* orthorhombic SrPtSn [Pnma, No. 62]: DFT-HSE06 theoretical band gap 0.00 eV
* Cs2TiSe3 [C2/m]: DFT-HSE06 theoretical band gap 2.09 eV
* tetragonal CoGaAlO4 [P4122, No. 91]: DFT-HSE06 theoretical band gap 4.04 eV
* tetragonal SmYO2Br2 [P4mm, No. 99]: DFT-HSE06 (remark: 4f levels left out) theoretical band gap 5.56 eV
* monoclinic LiHgInBr4 [C2/m, No. 12]: r2SCAN+rVV10 theoretical band gap 2.14 eV
* tetragonal Ga4SnSb2Se [I-42m, No. 121]: GW (G₀W₀@r2SCAN) theoretical band gap 0.61 eV
* tetragonal Ba4Ru3O10 [I4/mmm, No. 139]: DFT-HSE06 theoretical band gap 0.00 eV
* cubic double perovskite Ba2ZnUO6: DFT-HSE06 theoretical band gap 3.62 eV
* cubic PdTe2 [Pa-3, No. 205]: DFT-HSE06 theoretical band gap 0.00 eV; vs experiment: PdTe2 (C6, P-3m1): band gap = 0 eV (a metal, no gap)
* tetragonal CaYIn6 [P4/mmm, No. 123]: DFT-r2SCAN theoretical band gap 0.00 eV
* Na2CuNiF6 [P21/c]: r2SCAN+U theoretical band gap 2.60 eV
* orthorhombic Na2CaLaF8 [Pmmm, No. 47]: DFT-HSE06 theoretical band gap 0.00 eV